Al5P3Sb2 in I-4m2 by SCAN → formation energy -0.46 eV per atom
RbH2SI in Pmma by r²SCAN+SOC → formation energy -0.82 eV per atom
MgPd4Zn2Ga in P4/mmm by HSE → formation energy -0.79 eV per atom
Si$_{2}$YZn$_{2}$ in C2/m by r²SCAN → formation energy -0.37 eV per atom
CdMgS$_{2}$ in R$\bar{3}$m by r²SCAN → formation energy -0.94 eV per atom
Fe$_{2}$MnPt$_{3}$ in P4/mmm by MS1 (remark: not the ground state; doubtful: it includes the strain energy of another functional's geometry) → formation energy -0.33 eV per atom
AuCuNi$_{2}$ in P4/mmm by HSE (remark: doubtful) → formation energy -0.07 eV per atom
AlGa$_{2}$N$_{2}$P in Imm2 by PET-OMAD-S (machine-learned potential) → formation energy -0.53 eV per atom
ZrTiAg in I4mm by LDA → formation energy -0.09 eV per atom
Li2PdH6 in Fm-3m by PET-OMAD-S (machine-learned potential) → formation energy -0.27 eV per atom
YScAu in I4mm by r²SCAN → formation energy -0.57 eV per atom
C$_{2}$GaHf$_{4}$Zn in P$\bar{6}$m2 by GGA-PBEsol → formation energy -0.69 eV per atom